Calculated properties

Compound; Case; Method; Remark; Result
dissociation of adsorbed CH2CH2OH into adsorbed CH2CHOH and H on Mo(110); -; RPBE//rev-vdW-DF2; -; activation barrier from the adsorbed reactant 0.37 eV
reaction hfac* → CF3C(O)CC(CF3)O* + H* on Al-terminated θ-CuAl2(001); hfac: hexafluoroacetylacetonate; r2SCAN+rVV10//rev-vdW-DF2; "the same calculation in rev-vdW-DF2 missed its lab check; the surface itself rearranges; the saddle has no imaginary mode on a rigid slab; a much lower path may exist"; activation barrier from the adsorbed reactant 2.10 eV
the reaction CH3C(CH2)CHC(CH2)CH2* → CH3C(CH)CHC(CH2)CH2* + H* on Ru(10-15); -; optB88-vdW//rev-vdW-DF2; the same calculation in rev-vdW-DF2 missed its lab check; activation barrier from the adsorbed reactant 0.80 eV
fluorine loss from adsorbed SiF4 (SiF4* → SiF3* + F*) on the Ni/Si-terminated NiSi(010) slab with bulk axes b < a < c; -; optB88-vdW//rev-vdW-DF2; the same calculation in rev-vdW-DF2 missed its lab check; "activation barrier from the adsorbed reactant 0.73 eV; energy of the transition state relative to the gas-phase reactant 0.46 eV"
the reaction SiI2* → SiI* + I* on Si-terminated tetragonal MoSi2(112); -; rev-vdW-DF2; "this method missed its lab check; a pose with a barely broken bond is lower"; activation barrier from the adsorbed reactant 0.04 eV
Hf(NH2)Cl* → HfCl* + NH2* on Hf/N-terminated HfN(100); -; RPBE//rev-vdW-DF2; the program warned about an electronic state; activation barrier from the adsorbed reactant 1.56 eV
reaction Ru(cyclo[C(CHCH3)CHCHCHCH])(EtCp)* → Ru(EtCp)* + cyclo[C(CHCH3)CHCHCHCH]* on Ru/Si-terminated CsCl-type RuSi(110); -; r2SCAN+rVV10//rev-vdW-DF2; the same calculation in rev-vdW-DF2 missed its lab check; activation barrier from the adsorbed reactant 0.25 eV
SiH2F(a) → SiHF(a) + H(a) on CoSi(100)-Co/Si; -; rev-vdW-DF2; this method missed its lab check; activation barrier from the adsorbed reactant 0.29 eV
dissociation of adsorbed CHNH into adsorbed HCN and H on W(110); -; r2SCAN+rVV10//rev-vdW-DF2; the same calculation in rev-vdW-DF2 missed its lab check; activation barrier from the adsorbed reactant 1.07 eV
the reaction Ta(NH)I4* → Ta(HI)NI3* on N-terminated ε-TaN(10-11); -; r2SCAN+rVV10//rev-vdW-DF2; "the same calculation in rev-vdW-DF2 missed its lab check; probably too high; only an estimate, as no saddle converged; the top lies below the separated reactants or products"; activation barrier from the adsorbed reactant 1.69 eV
AlF3* → AlF2* + F* on the Al-terminated RuAl(100) surface; -; RPBE//rev-vdW-DF2; -; "activation barrier from the adsorbed reactant 1.15 eV; energy of the transition state relative to the gas-phase reactant -0.99 eV"
the reaction CH3CH(CH3)CH3* → CH3CH(CH2)CH3* + H* on Al/Co-terminated CoAl(110); -; rev-vdW-DF2; this method missed its lab check; "activation barrier from the adsorbed reactant 0.69 eV; energy of the transition state relative to the gas-phase reactant 0.22 eV"